Computed values

HSE06 gives tetragonal Ni₄YP₂ [P4₂/mnm] (after r2SCAN structural relaxation) a resistivity–mean free path product for transport along a, constant-λ approximation of 13.9 ×10⁻¹⁶ Ω m², a product of bulk resistivity and electron mean free path for current along c, with constant mean free path of 18.4 ×10⁻¹⁶ Ω m² and a ρλ product (constant mean free path, from the direction-averaged conductivity) of 15.1 ×10⁻¹⁶ Ω m².

HSE06 predicts that Zr3Al [Pm-3m] (remark: not checked against measurements) has a resistivity–mean free path product, constant-λ approximation of 14.7 ×10⁻¹⁶ Ω m².

HSE06 predicts that hexagonal AgMgY [P6̄2m] (after r2SCAN structural relaxation) has a resistivity–mean free path product for transport along a, constant-λ approximation of 20.7 ×10⁻¹⁶ Ω m², a product of bulk resistivity and electron mean free path for current along c, with constant mean free path of 8.75 ×10⁻¹⁶ Ω m² and a ρλ product (constant mean free path, from the direction-averaged conductivity) of 14.2 ×10⁻¹⁶ Ω m².

RPBE predicts that Li2AuGa [F-43m] (remark: not checked against measurements) has a resistivity–mean free path product, constant-λ approximation of 9.48 ×10⁻¹⁶ Ω m².

r²SCAN predicts that monoclinic PdNb₂S₆ [C2/m] (r2SCAN-relaxed structure, b < c < a) (remark: without dispersion, so weakly bound layers or chains may lie too far apart; it has a gap, or nearly one, in some functional, so may be no metal) has a ρλ product (constant mean free path, from the direction-averaged conductivity) of 79.3 ×10⁻¹⁶ Ω m².

r²SCAN predicts that fluorite-type LuH2 [Fm-3m] (r2SCAN structure) has a resistivity–mean free path product, constant-λ approximation of 13.9 ×10⁻¹⁶ Ω m².

PBEsol gives trigonal PtTe₂ [P3̄m1] (after r2SCAN structural relaxation) (remark: without dispersion, so weakly bound layers or chains may lie too far apart) a resistivity–mean free path product for transport along a, constant-λ approximation of 21.2 ×10⁻¹⁶ Ω m², a product of bulk resistivity and electron mean free path for current along c, with constant mean free path of 20.4 ×10⁻¹⁶ Ω m² and a ρλ product (constant mean free path, from the direction-averaged conductivity) of 20.9 ×10⁻¹⁶ Ω m².

r²SCAN gives hexagonal SnPdSc [P6̄2c] (after r2SCAN structural relaxation) a resistivity–mean free path product for transport along a, constant-λ approximation of 76.3 ×10⁻¹⁶ Ω m², a product of bulk resistivity and electron mean free path for current along c, with constant mean free path of 21.9 ×10⁻¹⁶ Ω m² and a ρλ product (constant mean free path, from the direction-averaged conductivity) of 41.7 ×10⁻¹⁶ Ω m².